Calculated properties

When Cs2PbZn2S4 in C2/m, monoclinic (under biaxial strain of +0.8% in the (001) plane) is calculated with revPBE0, the calculated band gap is 3.06 eV.

We ran HISS on C4H8N2S2 in C2/c, monoclinic (at 6 GPa) and found that its calculated band gap is 5.12 eV.

We ran LC-ωPBE on Sr4N2HBr in R-3m, rhombohedral and found that its calculated band gap is 7.99 eV.

We ran DFT (LDA) on Hf3Sn2Se7Te3 in P3m1, trigonal and found that its calculated band gap is 0.00 eV.